Computed values

At the ωB97M(2)//PBE0-D3(BJ) level, gaseous Co(acac)2 (acac: acetylacetonate) shows an energy of the doublet relative to the quartet of 10.4 kJ/mol.
According to PBE0-D3(BJ)//ωB97X-D3(BJ), gaseous Co(OSi(OH)3)Cp has an energy of the doublet relative to the quartet of 33.9 kJ/mol.
According to ωB97M-V//PBE0-D3(BJ), gaseous Co(hfac)2 (hfac: hexafluoroacetylacetonato) has an energy of the doublet relative to the quartet of 41.3 kJ/mol.
At the PBE0-D3(BJ)//ωB97X-D3(BJ) level, gaseous IrF5I (remark: the doublet is spin-contaminated, so the true gap may be twice this; strong spin-orbit coupling is left out) shows an energy of the doublet relative to the quartet of 26.6 kJ/mol.
According to r2SCAN-D4//ωB97X-D3(BJ), gaseous Ir(C2H5)F5 (remark: strong spin-orbit coupling is left out) has an energy of the doublet relative to the quartet of 48.4 kJ/mol.
According to r2SCAN-D4//PBE0-D3(BJ), gaseous Co(iPr-fmd)2 (iPr-fmd: N,N'-diisopropylformamidinato) has an energy of the doublet relative to the quartet of 17.2 kJ/mol.